Simulation summary

At the rev-vdW-DF2 level, the elementary step CH3C(O)O* + O* → CH2C(O)O* + OH* on Ru(10-15) (remark: the barrier may be too low, as DFT didn't follow the whole path) shows a TS C···H distance (bond cleavage) of 1.63 Å, a H–O distance in the transition state, forming bond of 1.11 Å, a ν‡ (magnitude of the imaginary frequency, fixed slab) of 606 1/cm, a net Bader charge of the adsorbate at the transition state of -1.49 e and a zero-point energy correction to the forward activation energy of -0.15 eV.
According to r2SCAN-D4//ωB97X-D3(BJ), the gas-phase dissociative ionization e⁻ + MoCl2(NCMe) → MoCl(NCMe) + Cl⁺ + 2 e⁻ (NCMe: acetonitrile) (remark: not checked against measurements; a ground state's spin is unsure) has a thermochemical threshold at 0 K of 17.38 eV.
According to LDA, polar orthorhombic (Pca21) Hf0.5Zr0.5O2 with In on 12.5% of the cation sites and Ta on 12.5% of the cation sites (stress-free, one quasi-random Hf12Zr12In4Ta4O64 cell, single domain, axis 1 the long one and 3 along the polarization as counted from fluorite) (remark: not checked against measurements) has a piezoelectric tensor component d33 of -3.1 pm/V, a piezoelectric tensor component d31 of -3.3 pm/V, a piezoelectric tensor component d32 of -1.5 pm/V, a piezoelectric tensor component d15 of -2.8 pm/V, a piezoelectric tensor component d24 of 7.8 pm/V and a film piezoelectric modulus d33,f under substrate clamping, along c of -4.68 pm/V.
At the RPBE on r2SCAN geometries level, dissolved Hf in ScAl3 (Pm-3m) (rich limits from the elemental reference phases or the onset of spontaneous vacancy formation, neglecting secondary compound phases) (remark: the same calculation in r2SCAN missed its lab check; this route is in doubt) shows an Al-rich equilibrium activation enthalpy of diffusion via V_Al, with its most stable site as the zero of energy of 4.92 eV and an activation energy for Al-vacancy-mediated diffusion at equilibrium under Sc-rich conditions, referenced to the most stable site of 2.01 eV.
According to r2SCAN, a Ga atom (bonded to 4 O; 3.61 Å from the defect) at an O vacancy (charge 0; the missing O was bonded to 1 In and 2 Zn; nearest metals In at 2.0 Å, Zn at 2.2 Å, Zn at 2.6 Å, Ga at 3.1 Å and Ga at 3.3 Å) in low-density a-InGaZnO4 model with ρ = 4.75 g·cm⁻³ (remark: not checked against measurements; a learned potential made the glass; includes a lasting rearrangement of the glass; with the core hole its sign may differ) has an initial-state Ga 1s core-level binding energy shift relative to the Ga average in the defect-free film of -0.30 eV and a Ga 1s BE shift (initial state only, same atom, defective minus pristine) of -0.18 eV.
At the r2SCAN level, platinum incorporated on the hafnium sublattice in ZrHfO4 (Pc) (net spin moment: 0 μB for charge 0, 1 μB for charge -1) (remark: from an extrapolated curve; such barriers missed their lab check, and real ones can be far lower) shows a height of the crossing point above the initial-state minimum in the configuration coordinate diagram, electron capture at q = 0 of 0.10 eV.
According to HSE06 on r2SCAN geometries, an O atom (bonded to 4 In; 3.81 Å from the defect) at interstitial H (charge +1; as a hydroxyl; nearest metals In at 2.6 Å, Zn at 2.6 Å, In at 2.7 Å, In at 2.9 Å and In at 3.0 Å) in amorphous In-Zn-O with In:Zn = 1:1 (remark: such values missed their lab check; a learned potential made the glass; includes a lasting rearrangement of the glass) has a C_Q(¹⁷O) of 2.65 MHz.
According to r2SCAN, an In atom (with a share of the trapped electrons; neighbours O at 2.23, 2.25, 2.28 and 2.30 Å; nearest metal Zn at 3.10 Å; 1.66 Å from the defect) at an O vacancy holding one H (charge -1; as H on metal; the missing O was bonded to 3 In and 1 Zn; nearest metals In at 1.7 Å, In at 2.1 Å, In at 2.5 Å, In at 2.7 Å and Zn at 3.7 Å) in amorphous In-Ga-Zn oxide (In:Ga:Zn = 3:1:2) (remark: not checked against measurements; a learned potential made the glass; it may ionize in a larger cell; metals trap two of the electrons, and in HSE06 such forms are almost never as stable as charge +1; without the cell's charged background, about 0.2 eV higher per unit of positive charge; with the core hole its sign may differ) has an initial-state In 1s core-level binding energy shift relative to the In average in the defect-free film of 0.28 eV and an In 1s BE shift (initial state only, same atom, defective minus pristine) of 0.38 eV.
At the scalar-relativistic r2SCAN level, an isolated neutral Se–Hf atom pair (spin-polarized (unrestricted), lowest state found) shows a ⟨S**2⟩ at r = 0.8 Å of 0.00, a ⟨S**2⟩ at r = 0.9 Å of 2.00, a ⟨S**2⟩ at r = 1 Å of 2.00, a ⟨S**2⟩ at r = 1.1 Å of 2.19, a ⟨S**2⟩ at r = 1.2 Å of 2.43 and a ⟨S**2⟩ at r = 1.3 Å of 6.01.
At the r2SCAN level, S trapped at a vacancy in Rh (Fm-3m) (S next to 8 Rh, including the vacancy's formation, S taken from H2S with release of H2) (remark: not checked against measurements) shows a heat of solution without zero-point correction of 1.19 eV and an E_sol (with ZPE) of 1.09 eV.
According to r2SCAN-D4//ωB97X-D3(BJ), the gas-phase dissociative electron attachment e⁻ + IrFCl2 → IrFCl + Cl⁻ (remark: not checked against measurements) has a thermochemical threshold at 0 K of -0.80 eV.
According to rev-vdW-DF2, solid V(acac)2O (P-1 molecular crystal with 2 formula units in the primitive unit cell) (remark: this method missed its lab check on differences between like compounds; probably too high, as the crystal has no thermal expansion or disorder) has a Δ_subS at 298 K and 1 bar of 251 J/(mol K).